CaPd2As2P2 (Immm) by revTPSS -> DOS within ~0.4 eV of EF 0.252 states/eV per atom
Nb2Ni4Al3Ge3 (I4/mmm), at 5 GPa by DFT-HSE06 -> DOS within ~0.4 eV of EF 0.211 states/eV per atom
ZnTa2Se6 (P4_2/mnm) by OFR2 -> DOS within ~0.4 eV of EF 0.313 states/eV per atom
Cr2MoFe (R-3m) by AM05 -> DOS within ~0.4 eV of EF 1.233 states/eV per atom, maximum site-projected spin moment 1.836 μ_B
Sc2C (Fd-3m) by DFT-r2SCAN -> DOS within ~0.4 eV of EF 0.650 states/eV per atom
NbTa5 (Cmmm) by DFT-r2SCAN -> DOS within ~0.4 eV of EF 1.303 states/eV per atom
ZnCd3As8 (P-3m1) by DFT (LDA) -> DOS within ~0.4 eV of EF 0.382 states/eV per atom, excess enthalpy over a mechanical mixture of P-3m1 CdAs2 and P-3m1 ZnAs2 10.35 meV per atom
TiMnAl2 (P4/mmm) by LDA (VWN) -> DOS within ~0.4 eV of EF 0.783 states/eV per atom, spin polarization near the Fermi level -19.64 %, maximum site-projected spin moment 2.155 μ_B
Ni5AuSn6 (R-3), at 8 GPa by r²SCAN+rVV10+SOC -> DOS within ~0.4 eV of EF 0.415 states/eV per atom
InBiSe4 (P2/c) by DFT-r2SCAN -> DOS within ~0.4 eV of EF 0.095 states/eV per atom
TaSnS2Se2 (C2/m) by EV93 -> DOS within ~0.4 eV of EF 0.308 states/eV per atom
Ta4Zr (P-1) by AM05 -> DOS within ~0.4 eV of EF 1.378 states/eV per atom
NiZnAl4 (I41/amd) by DFT-PBEsol -> DOS within ~0.4 eV of EF 0.309 states/eV per atom, GH 53.13 GPa, Hill Young's modulus EH 135.2 GPa, C11 144.4 GPa, C12 78.48 GPa, C13 67.85 GPa
ScCoFeGe2 (F222) by AM05 -> DOS within ~0.4 eV of EF 0.774 states/eV per atom
WPt4 (I4/m) by DFT-HSE06 -> DOS within ~0.4 eV of EF 0.588 states/eV per atom, Γ-point frequency of the computational cell's topmost phonon branch 181.6 1/cm
Co3RhSi8 (P422) by DFT-PBEsol -> DOS within ~0.4 eV of EF 0.347 states/eV per atom, Γ-point frequency of the computational cell's topmost phonon branch 421.2 1/cm, excess enthalpy over a mechanical mixture of I4/mcm CoSi2 and I4/mcm RhSi2 18.21 meV per atom
Fe2CoPt6Ni3 (C2/m) by PBEsol+SOC -> DOS within ~0.4 eV of EF 1.132 states/eV per atom, maximum site-projected spin moment 3.092 μ_B, highest atom-resolved orbital moment mL in absolute value 0.117 μ_B
ZrNb2ReS8 (P3m1) by vdW-DF -> DOS within ~0.4 eV of EF 0.609 states/eV per atom
Ta4NiIr7 (C2/m), -1% isotropic strain within the (001) plane by optB86b-vdW -> DOS within ~0.4 eV of EF 0.580 states/eV per atom
Ge5Si3C6 (Cm) by DFT-HSE06 -> DOS within ~0.4 eV of EF 0.085 states/eV per atom
Al2Zr2O7 (Fd-3m) by optB88-vdW -> DOS within ~0.4 eV of EF 0.237 states/eV per atom
ZrSnPt3Se10 (P3m1), pressurized to 1.5 GPa by r²SCAN+rVV10 -> DOS within ~0.4 eV of EF 0.158 states/eV per atom
TaNbPt8 (P4/m) by DFT-HSE06 -> DOS within ~0.4 eV of EF 0.723 states/eV per atom, GH 92.37 GPa, Hill Young's modulus EH 249.2 GPa, Γ-point frequency of the computational cell's topmost phonon branch 187.8 1/cm, excess enthalpy over a mechanical mixture of I4/m TaPt4 and I4/m NbPt4 -0.408 meV per atom, Voigt-Reuss-Hill Poisson ratio ν_VRH 0.349
V3CrB2 (Fmm2) by LAK -> DOS within ~0.4 eV of EF 0.599 states/eV per atom
YAg2GaSi (Cmcm) by DFT-PBEsol -> DOS within ~0.4 eV of EF 0.338 states/eV per atom, Γ-point frequency of the computational cell's topmost phonon branch 387.0 1/cm
Mg3Sc6Hf2Ti (Cmmm) by BEEF-vdW -> DOS within ~0.4 eV of EF 1.144 states/eV per atom, Γ-point frequency of the computational cell's topmost phonon branch 240.7 1/cm
Ba2SrLa3Ca6 (I4mm), +1.5% isotropic strain within the (110) plane by HISS -> DOS within ~0.4 eV of EF 1.170 states/eV per atom, elastic strain energy 1.375 meV per atom, half-trace of the in-plane stress tensor (compression negative) 0.327 GPa
V4SiSe8 (F-43m) by DFT-PBEsol -> DOS within ~0.4 eV of EF 0.499 states/eV per atom, spin polarization near the Fermi level -7.11 %, maximum site-projected spin moment 0.933 μ_B
ZrNbB4 (Pmmm), 1/1 superlattice by SCAN -> DOS within ~0.4 eV of EF 0.252 states/eV per atom
Sc6As2PSe3 (C2/m), +2.4% uniaxial strain along [100] by DFT-PBEsol -> DOS within ~0.4 eV of EF 0.397 states/eV per atom, elastic strain energy 4.925 meV per atom, σ (uniaxial, tension positive) 3.397 GPa
TiAl3 (P-1) by DFT-HSE06 -> DOS within ~0.4 eV of EF 0.344 states/eV per atom
WInO4 (P2_1/c), uniaxial [100] strain of -3.6% by rev-vdW-DF2 -> DOS within ~0.4 eV of EF 0.404 states/eV per atom